{"compound": "α-quartz GeO2", "space_group": "P3_121", "system": "O vacancy, charge +1, spin 1/2, about C1 symmetry, nucleus: Ge with 4 O at 1.70 to 1.92 Å, part of the defect, 4.39 Å from the atom with the most spin", "method": "HSE06", "remark": "this charge is never the stable one; the isotropic part lacks core polarization", "smallest-magnitude principal value of the ⁷³Ge hyperfine tensor [MHz]": -0.01, "intermediate-magnitude principal value of the ⁷³Ge hyperfine tensor [MHz]": -0.01, "⁷³Ge principal hyperfine coupling constant (largest in magnitude) [MHz]": -0.13}
{"compound": "Ge-I", "system": "Ge vacancy, at the measured lattice, charge -2, spin 1, about C3v symmetry, nucleus: Ge with 4 Ge at 2.45 to 2.46 Å, 4.27 Å from the atom with the most spin, mean of 3 alike", "method": "HSE06", "remark": "the ground state is unsure; probably depends on the cell's size; sensitive to the k-mesh; the isotropic part lacks core polarization", "smallest-magnitude principal value of the ⁷³Ge hyperfine tensor [MHz]": -1.97, "intermediate-magnitude principal value of the ⁷³Ge hyperfine tensor [MHz]": -2.04, "⁷³Ge principal hyperfine coupling constant (largest in magnitude) [MHz]": -4.17}